DFT results

When the silver calcium strontium chloride Ag2CaSrCl6 (R3, No. 146) is calculated with LDA, the formation energy per atom is -1.8 eV per atom. When Cd3Be3Se4Te2 (P3m1, No. 156) is calculated with PET-MAD-S 1.6 (machine-learned potential), the formation energy per atom is -0.6 eV per atom.